Crystal  System  Theory  Remark  Stable charge with the Fermi level at the VBM of 4H-SiC [e]  Stable charge with the Fermi level at the CBM of 4H-SiC [e]
near-interfacial interstitial C in a stack of nitrided SiO$_{2}$ on the polar faces of 4H-SiC  0.4 Å into the 4H-SiC from interface 1, the Si face, (0001), of 4H-SiC against nitrided SiO2, bonded to 4 Si at charge +2, bonded to 4 Si at charge -2  r2SCAN  one site in one model; shallow levels aren't counted; the defect moves or rebonds away from this site  1  -2